DFT results

compound  space group  system  method  result
HfFeCoH$_3$  #5  double counting: fixed, bands: r2scan, kelvin: 600  r2SCAN+DMFT at 600 K with a fixed double counting, paramagnetic  DMFT gap in the paramagnetic phase 0.0 eV; largest long-lived local moment along one axis in paramagnetic DMFT 0.65 μB; maximum instantaneous local moment along a single axis (DMFT) 1.87 μB
PbGe$_2$O$_6$  #60  -  r2SCAN meta-GGA  mean atomic volume 10.5 A^3/atom